Computed values

RPBE ΔSCF on r2SCAN+rVV10 geometries predicts that a surface Ru atom (bonded to H and 9 Ru, and to Si of the adsorbate; 0.1 Å above the adsorbate-free surface's top heavy atom; one of 3 alike) beside reacted SiH3(NMe2) (split into C2H6NSi (on Ru) and 3 × H (on Ru)) on clean Ru(0001) (coverage 0.99 per nm²) (remark: its lab check passed, but had no case like this; other products may be lower) has a Ru 3d5/2 core-electron binding energy (CEBE) from E<sub>F</sub> on a scale anchored to one measured line of 279.63 eV and a Ru 3d5/2 CLS relative to the substrate component of -0.37 eV.

PBEsol + defect scattering theory gives interstitial Cl in Cu3Al in Pmmn (with the a axis shorter than b) (remark: not checked against measurements; a host atom left its site as it relaxed) an average residual resistivity per at.% over crystal directions, dilute limit of 15.0 μΩ cm per at.%.

r2SCAN predicts that a free-standing 0.71 nm thick (111) film of Au in Fm-3m (3 atomic layers, 300 K, current along [1-21]) (remark: not checked against measurements) has a G<sub>ball</sub>/W (ΔE<sub>F</sub> = -0.2 eV) of 7.60 G₀/nm, a G<sub>ball</sub>/W (ΔE<sub>F</sub> = -0.1 eV) of 8.09 G₀/nm, a G<sub>ball</sub>/W (ΔE<sub>F</sub> = +0.1 eV) of 8.40 G₀/nm and a G<sub>ball</sub>/W (ΔE<sub>F</sub> = +0.2 eV) of 8.33 G₀/nm.

r2SCAN+rVV10 on rev-vdW-DF2 geometries predicts that an ordered monolayer of the thiol C10H5F17S (R-SH → RS* + ½ H2, R = 1H,1H,2H,2H-perfluorodecyl) on bare W(110) (remark: not checked against measurements; a small difference, which magnifies errors) has a reaction energy per additional molecule as coverage goes from 2.36 to 2.83 nm⁻² (negative if favourable) of -2.9 eV and a reaction energy per additional molecule as coverage goes from 2.83 to 3.54 nm⁻² (negative if favourable) of -3.6 eV.

rev-vdW-DF2 predicts that an ordered monolayer of the sulfonic acid C4H10O3S (R-SO3H → RSO3* + ½ H2, R = butyl) on bare Co(0001) (3.17 molecules per nm², 1 per cell) has a count of tail torsion angles in the gauche state of 0 per cell, a mean number of adsorbate–substrate bonds of 3 per molecule and a mean d(O_mol–Co_surf) of 2.11 Å.

B3LYP-D4/C-PCM gives the second intermediate in the aqueous cleavage of the Ge-Ge bond of Ge(OGeH3)3-GeH3 (a cluster model of germanium under its native oxide) by water (3 further explicit waters, in pure water, associative path; at this point: with the bond broken and a new group on the center) a length of the Ge–Ge bond to the leaving group of 4.302 Å.

optB88-vdW on rev-vdW-DF2 geometries predicts that an ordered monolayer of the carboxylic acid C12H24O3 (R-COOH → RCOO* + H*, R = 11-hydroxyundecyl, H* on a surface anion) on clean monoclinic WO<sub>3</sub>(001) (3.69 molecules per nm², 2 per cell) (remark: not checked against measurements; protons moved, so the layer isn't quite the equation's product) has a reaction energy per molecule relative to the uncoated surface and gas-phase molecules (negative = favorable) of -2.73 eV.

rev-vdW-DF2 predicts that the band of the Si-H stretch of SiH bonded to Ge and two Si (one mode per cell) at the reacting site after the step GeH3* → GeH* + H2(g) (at two bonded surface atoms (Ge-GeH3 and Ge-H)) on otherwise H-terminated Si(110) (1.3 nm² cell) (remark: the product may have lower forms) has a bond length averaged over the stretching bonds of 1.503 Å.

ωB97M-V//ωB97X-D3(BJ) predicts that the gas-phase dissociative ionization e⁻ + Si(OMe)(OEt) → Si(OEt) + OCH3⁺ (rearranged) + 2 e⁻ (remark: not checked against measurements) has a thermodynamic threshold energy at 0 K of 11.96 eV.

r2SCAN predicts that an O atom (bonded to 3 Ga; 3.18 Å from the defect) at interstitial H (charge +1; as a hydroxyl; nearest metals Ga at 2.4 Å, Ga at 2.5 Å, Ga at 2.8 Å, Ga at 3.3 Å and Ga at 3.3 Å) in amorphous Ga2O3 (remark: not checked against measurements; a learned potential made the glass; includes a lasting rearrangement of the glass; without the cell's charged background, about 0.2 eV higher per unit of positive charge; with the core hole its sign may differ) has an initial-state contribution to the O 1s binding energy shift from the average over O atoms in the defect-free film of 0.18 eV and an O 1s binding energy shift in the initial-state approximation, relative to the same atom without the defect of 0.12 eV.

ωB97M-V/SMD//B3LYP-D4 predicts that the first intermediate in the aqueous cleavage of the Si-N bond of Si(NH2)3-NHSi(NH2)3 (a cluster model of silicon nitride) by HF with H3O⁺ (3 further explicit waters, etchant at 1 mol/L, its parts already together, associative path; at this point: adduct) has a Wiberg bond order between the central Si and the leaving N of 0.73, a central Si atomic charge (IAO) of 1.77 e, an IAO charge on the leaving N of -1.19 e and a Wiberg index of the Si–F bond just formed of 0.46.

transition-state theory on r2SCAN+rVV10 predicts that the reaction Si-CH3 + H2 → Si-H + CH4 of one molecule with one Si-CH3 bond in organosilica glass (SiCOH) with Si:CH3 = 3:1 (model composition Si<sub>30</sub>C<sub>10</sub>O<sub>55</sub>H<sub>30</sub>) (at one 1.83 Å bond picked for a low product, with the attacked Si bonded to 3 O and 1 C, and the leaving C to 3 H and 1 Si at angles of 110°, 111° and 112° to the bond) (remark: not checked against measurements; the glass is a bond-switching model; other bonds change too; no tunnelling or back reaction) has a log10(A/s⁻¹) at 900 °C (ZPE term included in A) of 11.5.

PBEsol gives polar orthorhombic (Pca21) Hf0.5Zr0.5O2 ((001) film at +3% biaxial strain, one quasi-random Hf16Zr16O64 cell, uniform polarization reversal with the polar and spacer layers swapping roles) (remark: not checked against measurements) a ferroelectric switching energy barrier of 6.7 meV per formula unit and a switched charge density along c divided by two (P<sub>s</sub>) of 41.8 μC cm⁻².

optB88-vdW//r2SCAN+rVV10 predicts that (ethylcyclopentadienyl)(pyrrolyl)ruthenium adsorbed on clean C54-TiSi<sub>2</sub>(001) surface (1.57 nm² cell) (remark: not checked against measurements; the adsorbed molecule has a nearly broken bond; the slab has a lower form) has an energy of molecular adsorption, with negative values meaning bound of -4.32 eV.

ωB97M-V//ωB97X-D3(BJ) predicts that cleavage of the CCl<sub>2</sub>Br–Cl bond in gas-phase CCl<sub>3</sub>Br (remark: not checked against measurements) has a dissociation energy at 0 K of 2.93 eV.

r2SCAN predicts that WSi<sub>2</sub> (C11b), (114)[1-10] symmetric tilt GB, Al on W site (one solute atom per 0.82 nm²) (remark: not checked against measurements) has a change in Griffith work of interfacial separation per solute atom (Rice-Wang, negative if embrittling), solute at the energetically preferred site on either fracture surface of -1.77 eV, a change in ideal work of separation per area, solute in its most stable free-surface site on either side of -0.35 J/m² and a solute segregation energy to the free surface of WSi<sub>2</sub>, substitutional bulk reference, most favourable site on either fracture surface (negative favours segregation) of -3.79 eV.